crystal & space group & method & formation energy [eV/atom] & lab value \\
\hline
rhombohedral Ti$_{3}$MoC$_{4}$ & R-3m & DFT-r2SCAN & -0.75 & - \\
monoclinic YAs$_{3}$Te$_{6}$ & P2$_{1}$/m & r2SCAN+rVV10 & -0.39 & - \\
Cu2HgSnTe2S2 & C2 & r2SCAN+rVV10 & -0.26 & - \\
monoclinic Na$_{5}$GaGe$_{2}$ & P2$_{1}$/m & DFT-r2SCAN & -0.20 & - \\
trigonal ordered HgTe$_{0.2}$S$_{0.8}$ & P3m1 & r2SCAN+rVV10 & -0.16 & - \\
HfO2 & P42/nmc & DFT-r2SCAN & -3.75 & HfO2 (monoclinic, P21/c): formation enthalpy -1144.7 kJ/mol (298 K) \\
orthorhombic Sr$_{5}$(BO$_{3}$)$_{3}$I & C222$_{1}$ & PBE0 & -2.84 & - \\
monoclinic Ti$_{3}$Nb$_{2}$C$_{4}$ & C2/m & DFT-r2SCAN & -0.86 & - \\
orthorhombic LaV$_{3}$O$_{9}$ & C222$_{1}$ & DFT-r2SCAN & -2.83 & - \\
Ho4AlS2 & Cmcm & r2SCAN+rVV10 & -1.46 & - \\
orthorhombic Ca$_{2}$Cu$_{3}$Si$_{5}$ & Ibam & DFT-r2SCAN & -0.35 & - \\
monoclinic titanium tritelluride (TiTe$_{3}$) & P2$_{1}$/m & optB86b-vdW & -0.51 & - \\